r2SCAN on HSE06 geometries run on zinc-blende InP (F-43m), vacancy of P, charge 0, spin 1/2, about D2d symmetry, nucleus: P with 4 In at 2.55 to 2.57 Å, 2.57 Å from the atom with the most spin, mean of 8 alike (remark: this charge is never the stable one; a mean over unlike nuclei or directions; the isotropic part lacks core polarization) finished: ³¹P Fermi contact hyperfine constant = 86.8 MHz, axial hyperfine parameter b of phosphorus-31 (with A∥ = a + 2b) = 12.7 MHz
DD-PBE0 on HSE06 geometries run on zinc-blende GaP (F-43m), interstitial Ga, charge 0, spin 1/2, about Cs symmetry, nucleus: P with 4 Ga at 2.33 to 2.36 Å, 5.16 Å from the atom with the most spin (remark: this charge is never the stable one; the state is in doubt; the isotropic part lacks core polarization) finished: ³¹P Fermi contact hyperfine constant = 51.9 MHz, axial hyperfine parameter b of phosphorus-31 (with A∥ = a + 2b) = 3.91 MHz